| Crystal | Symmetry | Method | Result |
|---|---|---|---|
| Mn3Co | P4/mmm | r²SCAN | single-crystal elastic constant C11 180 GPa; single-crystal elastic constant C12 91.8 GPa; single-crystal elastic constant C13 71.1 GPa; single-crystal elastic constant C33 164 GPa; single-crystal elastic constant C44 103 GPa; single-crystal elastic constant C66 119 GPa |
| Ti6ZnAl5 | Cmmm | r²SCAN | single-crystal elastic constant C11 168 GPa; single-crystal elastic constant C12 96.5 GPa; single-crystal elastic constant C13 81.1 GPa; single-crystal elastic constant C22 163 GPa; single-crystal elastic constant C23 80.7 GPa; single-crystal elastic constant C33 178 GPa |
| tetragonal B<sub>2</sub>NRh<sub>2</sub>Sr | I4/mmm | r²SCAN | single-crystal elastic constant C11 238 GPa; single-crystal elastic constant C12 182 GPa; single-crystal elastic constant C13 125 GPa; single-crystal elastic constant C33 339 GPa; single-crystal elastic constant C44 77.2 GPa; single-crystal elastic constant C66 141 GPa |
| triclinic CaO<sub>8</sub>P<sub>2</sub>SrV | P-1 | r2SCAN+U | single-crystal elastic constant C45 1.0 GPa; single-crystal elastic constant C46 -2.1 GPa; single-crystal elastic constant C56 5.7 GPa |
| monoclinic GeS<sub>5</sub>Y<sub>6</sub> | C2/m | r²SCAN | single-crystal elastic constant C44 76.6 GPa; single-crystal elastic constant C55 76.6 GPa; single-crystal elastic constant C66 57.1 GPa; single-crystal elastic constant C15 -26.9 GPa; single-crystal elastic constant C25 26.3 GPa; single-crystal elastic constant C35 0.2 GPa |
| monoclinic CaLa<sub>6</sub>Mg | C2/m | r²SCAN | single-crystal elastic constant C11 41.1 GPa; single-crystal elastic constant C12 14.6 GPa; single-crystal elastic constant C13 9.4 GPa; single-crystal elastic constant C22 30.1 GPa; single-crystal elastic constant C23 16.0 GPa; single-crystal elastic constant C33 36.9 GPa |
| triclinic O<sub>9</sub>Re<sub>2</sub>Sm<sub>3</sub> | P-1 | r²SCAN | single-crystal elastic constant C44 72.0 GPa; single-crystal elastic constant C55 76.0 GPa; single-crystal elastic constant C66 65.5 GPa; single-crystal elastic constant C14 -2.7 GPa; single-crystal elastic constant C15 -3.4 GPa; single-crystal elastic constant C16 17.8 GPa |
| trigonal Bi<sub>2</sub>EuMg<sub>2</sub> | P-3m1 | r2SCAN+rVV10 | single-crystal elastic constant C11 77.8 GPa; single-crystal elastic constant C12 24.7 GPa; single-crystal elastic constant C13 21.5 GPa; single-crystal elastic constant C33 66.4 GPa; single-crystal elastic constant C44 30.5 GPa; single-crystal elastic constant C14 6.8 GPa |